DFT results

compound, space group, experimental value, theory, remark, Debye temperature derived from elastic moduli [K]
In5Ga2P7, I-4m2, -, PBEsol, -, 322.8
Sn2BO3Br, P321, -, PBEsol, -, 237.2
Rh3Zn5, Cmmm, -, PBEsol, -, 326.6
La2Co5PtAl4, Cmmm, -, r2SCAN, doubtful, 305.2
SnSi5, P2/m, -, GFN1-xTB (tight binding), -, 403.2
CuCd2GaSe4, I-4, -, HSE12s, -, 229.4
gallium sesquisulfide (Ga2S3), Imm2, -, PBEsol, -, 303.6
ScInAu2O6, P2/m, -, PBEsol, -, 353.0
Mg2Pd2Zn, Immm, -, HSE06, -, 282.3
TiTa3Si2, Fmm2, -, HSE06, -, 459.0
TiNb2TaC4, Pmm2, -, PBEsol, -, 750.2
LiSrP, P4/nmm, -, PBEsol, -, 379.0
HfSnO4, Cmmm, -, r2SCAN, -, 517.9
Sc2SbSe, P4/mmm, -, PBEsol, -, 339.3
SrSnTe2, R-3m, -, PBEsol, -, 205.5
MgPd2Ga, P4/mmm, -, HSE06, -, 264.2
RbBeP, P-6m2, -, HSE06, -, 388.8
AlP, P42/mnm, AlP (F-43m): Debye temperature = 687 K (300 K), r2SCAN, -, 478.4
Ti3W3Si4, Amm2, -, PBEsol, -, 499.6
BaMg8As6, R-3, -, PBEsol, -, 305.1
SnCdHgZnS4, Pm, -, r2SCAN, -, 134.3
Ti4CN3, Cmmm, -, PBEsol, -, 967.5
FeB-type hafnium monoboride, -, -, PBEsol, -, 524.1
ZrAuZn2, P4/mmm, -, PBEsol, -, 260.7
Ba2AuCu, R3m, -, HSEsol, -, 118.3
KAlSe2, R-3m, -, BEEF-vdW, -, 293.4
Na2TlNbO4, I-42m, -, GAM, -, 201.9
Tl2ZrCl4Br2, C2/m, -, PBEsol, -, 82.51
CaAl2Te4, P4/nbm, -, PBEsol, -, 202.2
ZnTlAlS3Te, P1, -, PET-OMat-S (machine-learned potential), -, 223.8
TiRuCuSn, I-4m2, -, PBEsol, -, 254.0
Sn4PbGeS2Te4, Cm, -, PET-OMat-S (machine-learned potential), -, 165.1